{"compound": "bare Mo(110) versus amorphous SiO2 with 4.1 OH per nm²", "system": "initial uptake of MoCl5 after the inhibitor 2,2,6,6-tetramethyl-3,5-heptanedione (enol) (100 Pa; a full layer wherever it stays), precursor at 10 Pa", "method": "transition-state theory on optB88-vdW//r²SCAN+rVV10 (no better than guessing on published processes)", "remark": "r2SCAN+rVV10 missed its lab check on sticking probabilities; first steps on ideal surfaces, not a film's selectivity; one patch of a glass that a learned potential made; the slab has a lower form; this approach missed its lab check on selectivity; uptake on Mo(110) may be too high; uptake on SiO2 may be too low", "orders of magnitude by which uptake on Mo(110) is faster than on SiO₂ at 250 °C": 8.3, "orders of magnitude by which uptake on Mo(110) is faster than on SiO₂ at 400 °C": 7.7, "orders of magnitude by which uptake on Mo(110) is faster than on SiO₂ at 550 °C": 7.2}